Calculated properties

Mg2V2O7 (space group C2/c), Cu substituting for Mg, 1 in 8
functional: DD-r2SCANH
calculated widest band gap in the vicinity of the Fermi level: 5.774 eV
calculated energy gap between occupied and unoccupied states: 5.774 eV
total spin magnetic moment of the cell: 1 μB
max. atomic spin moment m_s: 0.830 μB

rock-salt CaO (space group Fm-3m), Au substituting for Ca, 1 in 16
functional: TM
calculated widest band gap in the vicinity of the Fermi level: 1.880 eV
calculated energy gap between occupied and unoccupied states: 0.000 eV
experimental value: undoped CaO (Fm-3m): band gap = 6.9 eV (direct, optical)

orthorhombic ordered Cd0.5Zn0.5S0.25Se0.75 (space group Amm2), Te incorporated on the Se sublattice (site 2 of 2), 1 in 12
functional: r2SCAN+D3(BJ)
calculated widest band gap in the vicinity of the Fermi level: 1.241 eV
calculated energy gap between occupied and unoccupied states: 1.241 eV

orthorhombic ordered In0.6Al0.4N (space group Imm2), neutral In interstitial, 30-atom cell
functional: HSE
calculated widest band gap in the vicinity of the Fermi level: 0.857 eV
calculated energy gap between occupied and unoccupied states: 0.000 eV
experimental value: In0.6Al0.4N (alloy, P63mc): optical gap = 2.3 eV (film, 298 K, apparent gap, high residual carrier concentration, optical transmittance)